Simulation summary

Formula & Space group & System & Theory & Remark & Result \\
\hline
Si$_4$Ge$_3$C & P3m1, #156 & - & SevenNet-0 (machine-learned potential) & - & formation energy 0.2 eV atom⁻¹ \\
Hf$_3$CN$_2$ & P-3m1, #164 & B atom occupying a N lattice site, 1 out of 8 & GGA-PBEsol & - & mean density of states in a window of roughly ±0.4 eV centred on E$_F$ 0.228 states/eV per atom \\
CdZnSSe & P3m1, #156 & As atom occupying a S lattice site (next to 3 Cd and 1 Zn), 1 out of 8 & GGA-PBE & doubtful: the moment doesn't fit the electron count, so bands are partly filled on this k-mesh & cell spin magnetic moment 0.777 μ_B; maximum local spin moment 0.216 μ_B \\
L12 CuPt$_3$ & Pm-3m, #221 & - & GGA-PBE & - & cell volume per atom 15 Å3/atom \\
PdTe$_2$ & Pa-3, #205 & Ir atom occupying a Pd lattice site, 1 out of 8 & r²SCAN & - & theoretical energy of the lowest unoccupied state relative to the highest occupied state 0.000 eV \\
CuCr$_2$Se$_4$ & I4$_1$/amd, #141 & Sb atom occupying a Cu lattice site, 1 out of 4 & GGA-PBEsol & - & degree of spin polarisation around E$_F$ 68.92 %; cell spin magnetic moment 22.01 μ_B; maximum local spin moment 2.828 μ_B \\
ordered InSe$_{0.5}$S$_{0.5}$ & Cm, #8 & - & HSE06@PBE & - & theoretical band gap 1.1 eV \\
BaMn$_2$P$_2$ (101) surface & I4/mmm, #139 & 7.2 Å thick & vdW-DF-C09 & - & WF 3.7 eV \\
Sr$_5$Si$_2$Se & P4/mmm, #123 & - & r2SCAN+rVV10 & doubtful: it includes the strain energy of another functional's geometry & formation energy -0.7 eV atom⁻¹ \\
FeCo$_2$Pd$_3$ & Cm, #8 & - & GGA-PBEsol & - & density 10.63 g/cm3; nearest-neighbor distance averaged over all atoms 2.537 Å; lattice parameter a 9.517 Å; unit-cell edge length b 2.668 Å; c-axis lattice parameter 6.341 Å; conventional-cell β 107.0 degrees \\
HfTiN & Cmmm & (010) surface, 14.9 Å film & r²SCAN & - & nearest-neighbor distance averaged over all atoms 2.128 Å; extent of the slab's atomic coordinates along the surface normal 14.07 Å; smallest interatomic separation 2.084 Å \\
Y$_2$ScAlN$_4$ (11-20) surface & R3m, #160 & 4.9 Å thick & GGA-PBE & - & EA 2.9 eV \\
Ga$_3$NAs$_2$ & P3m1, #156 & Si atom occupying an As lattice site (site 2 of 2), 1 out of 8 & GGA-PBEsol & - & mean density of states in a window of roughly ±0.4 eV centred on E$_F$ 0.137 states/eV per atom \\
Ti$_3$Cr$_2$N$_5$ & C2/m, #12 & - & WC & doubtful: the k-mesh, or the interpolation on it, may be too coarse & mean density of states in a window of roughly ±0.4 eV centred on E$_F$ 0.419 states/eV per atom \\
Ti6GaBSb & P-6 & neutral H interstitial, 27-atom cell & SCAN & - & mean density of states in a window of roughly ±0.4 eV centred on E$_F$ 0.638 states/eV per atom \\
GaBN2 & R3m & - & GGA-PBEsol & - & lattice parameter a 2.880 Å; c-axis lattice parameter 14.30 Å; density 5.261 g/cm3; nearest-neighbor distance averaged over all atoms 1.649 Å; smallest interatomic separation 1.499 Å \\
ordered NiGe$_{0.625}$Si$_{0.375}$ & Pm, #6 & - & GGA-PBE & - & cell volume per atom 13 Å3/atom \\
Ga$_3$Sc$_2$AlP$_6$ & P31m, #157 & - & MACE-MPA-0 (machine-learned potential) & - & Voigt–Reuss–Hill shear modulus 24.98 GPa; Young's modulus (Voigt–Reuss–Hill average) 66.99 GPa; C$_{11}$ 103.2 GPa; C$_{12}$ 46.44 GPa; C$_{13}$ 56.22 GPa; C$_{33}$ 108.4 GPa \\
PbSnSTe & R3m & (11-20) surface, 8.6 Å film & r²SCAN & - & theoretical minimum direct band gap 1.141 eV \\
ZrN (10-10) surface & P6$_3$/mmc, #194 & 11.0 Å thick & GGA-PBEsol & - & specific surface energy 1.7 J m-2 \\
YI$_3$ & R-3, #148 & - & PBE+D3(BJ) & - & orientationally averaged electronic relative permittivity ε$_r$,∞ 4.579; orientationally averaged refractive index in the long-wavelength limit 2.140; refractive index difference n$_e$ − n$_o$ -0.116 \\
RuIrCo (100) surface & Imm2, #44 & 5.4 Å thick & GGA-PBE & - & specific surface energy 2.8 J m-2 \\
SnSSe & P3m1 & sheet, 4 layers & RPBE+D3 & doubtful & EA 5.3 eV \\
MoVTe4 & Pmma & sheet, 2 layers & rev-vdW-DF2 & - & mean density of states in a window of roughly ±0.2 eV centred on E$_F$ 0.665 states/eV per atom \\